Calculated properties

At the rev-vdW-DF2//r²SCAN+rVV10 level, the etch step (*Ge)(*Si)(*SiH)SiF + HF(g) → (*Si)(*SiH)SiF2 + *GeH (HF breaking the Si-Ge back bond; Ge in place of one of the site's Si neighbours) on Si(100)-(2×1) slab fully H-capped at the dimers, one H per dimer atom (1.18 nm² supercell) (remark: r2SCAN+rVV10 missed its lab check on barriers) shows an E(TS) − E(adsorbed state) of 1.42 eV, a ΔE$_{TS}$ (relative to the separated reactants) of 1.10 eV and a reverse activation energy of 1.68 eV. According to HSE06-D3(BJ)//r²SCAN+rVV10, the etch step (*O)2SiF2 + H2O(g) → (*O)SiF2(OH) + *OH (H2O breaking the Si-O back bond; once the site has reacted with 1 HF) on silanol-terminated alpha-cristobalite SiO$_{2}$ (101) surface, 4.9 OH nm⁻², all single silanols (1.63 nm² supercell) (remark: r2SCAN+rVV10 missed its lab check on barriers; a higher saddle may lie on the way) has an E(TS) − E(adsorbed state) of 1.44 eV, a ΔE$_{TS}$ (relative to the separated reactants) of 0.74 eV and a reverse activation energy of 0.86 eV. According to optB88-vdW//r²SCAN+rVV10, the reaction AsH3 → AsH2* + H* (with the H going to the surface's N, opening one of the surface's Si-N bonds) on a-Si$_{3}$N$_{4}$ with 4.3 NH$_{2}$/nm² and 4.3 NH/nm² (surface cell area 1.16 nm²) (remark: r2SCAN+rVV10 missed its lab check on barriers; its edge-sharing tetrahedra may be unusually reactive; one patch of a glass that a learned potential made; the slab has a lower form) has a surface reaction barrier starting from the adsorbed state of 1.06 eV and a saddle-point energy relative to the isolated reactants of 0.66 eV. According to rev-vdW-DF2//r²SCAN+rVV10, the reaction Cl* + H* → HCl(g) (recombinative desorption) at neighbouring atoms of two dimers in one row (Si-Cl and Si-H) on otherwise H-terminated Si$_{0.5}$Ge$_{0.5}$(001)-(2×1) (2.46 nm² supercell) (remark: r2SCAN+rVV10 missed its lab check on barriers; one random arrangement of the alloy) has a forward reaction barrier, E$_{a}$,fwd of 2.74 eV, a barrier for the back reaction of the adsorbed products of -0.09 eV and an overall energy barrier including desorption (largest rise from any state to a later one) of 3.12 eV.